Computed values

| formula | case | theory | remark | log10(s_r) at 300 °C, with s_r the reactive sticking coefficient without blocking by the layer |
|---|---|---|---|---|
| CH3OH* → CH3* + OH* on CH2CHCH2-precovered Mo(110) (2.7 CH2CHCH2/nm²) | 1.12 nm² surface supercell | harmonic transition-state theory on rev-vdW-DF2 | this method missed its lab check on clean surfaces' barriers; any barrier to entering the layer is left out; only an estimate, as no saddle converged | -3.8 |
| surface reaction HCOOH_ads → CHOH_ads + O_ads on Ru(0001) with 5.9 × 10¹⁴ cm⁻² of preadsorbed O | 1.02 nm² surface supercell | harmonic transition-state theory on optB88-vdW//rev-vdW-DF2 | the same calculation in rev-vdW-DF2 missed its lab check on clean surfaces' barriers; the barrier may be too high, as the path starts above the reactants' lowest state; any barrier to entering the layer is left out | -6.4 |
| reaction chd* → cyclo[CH2CHCHCHCHCH]* + H* on Rh(111) precovered with 1.9 acac per nm² | 1.57 nm² cell, acac: acetylacetonate, chd: 1,3-cyclohexadiene | harmonic transition-state theory on r2SCAN+rVV10//rev-vdW-DF2 | the same calculation in rev-vdW-DF2 missed its lab check on clean surfaces' barriers; any barrier to entering the layer is left out; the slab's lower magnetic state isn't used; may be too fast, as any rise to the separated fragments isn't counted | 0.0 |
| reaction Ir(MeCp)(chd)* → Ir(cyclo[CH2CHCHCHCHCH])(MeCp)* + H* on Ir(211) precovered with 7.7 O per nm² | 1.82 nm² cell, chd: 1,3-cyclohexadiene | harmonic transition-state theory on RPBE//rev-vdW-DF2 | the barrier may be far too high, as the path may not begin at the reactant's lowest pose; may be too fast, as any rise to the separated fragments isn't counted | -37.0 |